DFT results

formula, space group, case, functional, result
GeSi₃, No. 31, "+1.5% biaxial strain in the (001) plane, other dimensions held", DFT-PBEsol, lowest optical phonon at the zone centre (negative if imaginary) 98.44 cm⁻¹
CsLuS₂O₈, No. 12, -, PBE+D3(BJ), lowest optical phonon at the zone centre (negative if imaginary) -83.85 cm⁻¹
L12 PtNi₃, No. 221, at 8 GPa, DFT-PBE, lowest optical phonon at the zone centre (negative if imaginary) 161.2 cm⁻¹
Na3AlGeSe, Ima2, -, SevenNet-0+D3(BJ) (machine-learned potential), lowest optical phonon at the zone centre (negative if imaginary) 56.16 cm⁻¹
NbMnCoAl, No. 216, -0.5% biaxial strain in the (001) plane, DFT (LDA), lowest optical phonon at the zone centre (negative if imaginary) 226.8 cm⁻¹
Na3PS2Se2, Fmm2, -, DFT-PBE, lowest optical phonon at the zone centre (negative if imaginary) 64.15 cm⁻¹; mean electronic relative permittivity 4.585
HfSi₃O₈, No. 65, -, RPBE, lowest optical phonon at the zone centre (negative if imaginary) 70.14 cm⁻¹
CdCO3, R-3c, on the lattice of MgCO3, MACE-MPA-0 (machine-learned potential), lowest optical phonon at the zone centre (negative if imaginary) -97.52 cm⁻¹
MnFeCo₃Ni₃, No. 99, -, SevenNet-l3i5 (machine-learned potential), lowest optical phonon at the zone centre (negative if imaginary) 131.4 cm⁻¹
L12 AuCu₃, No. 221, +2% uniaxial strain along [001], DFT-PBEsol, lowest optical phonon at the zone centre (negative if imaginary) 117.8 cm⁻¹
InAgTi2O6, I-42m, -, MACE-MPA-0+D3(BJ) (machine-learned potential), lowest optical phonon at the zone centre (negative if imaginary) -192.7 cm⁻¹
Pb2HfZrO6, P4/mmm, -, DFT (LDA), lowest optical phonon at the zone centre (negative if imaginary) -133.6 cm⁻¹
MnCoB₂, No. 31, -, MACE-MPA-0 (machine-learned potential), lowest optical phonon at the zone centre (negative if imaginary) 172.2 cm⁻¹
TiW, No. 65, -, DFT-PBE, lowest optical phonon at the zone centre (negative if imaginary) 147.3 cm⁻¹
Sn₃HfO₈, No. 65, on the lattice of Sn3GeO8, DFT-PBE, lowest optical phonon at the zone centre (negative if imaginary) 48.10 cm⁻¹
SnSi₇, No. 38, -, DFT (LDA), lowest optical phonon at the zone centre (negative if imaginary) 64.47 cm⁻¹